Calculated properties

In$_{2}$LaBO$_{6}$ [R32] was studied in PBE, where its electron effective mass equals 0.39 m_e.
Within PBE+D3(BJ), W$_{2}$S$_{3}$Te [Imm2] ((010) biaxial strain, ε = -1.2%) (remark: doubtful) is found to have an electron effective mass of 0.57 m_e.
Within optB88-vdW, GaInSe$_{2}$ [P3m1] (ε$_{biax}$ = +1.5% in the (0001) plane, all other strains zero) is found to have an electron effective mass of 0.08 m_e.
Within r2SCAN, HfZrSi$_{2}$O$_{8}$ [Imm2] is found to have an electron effective mass of 1.29 m_e.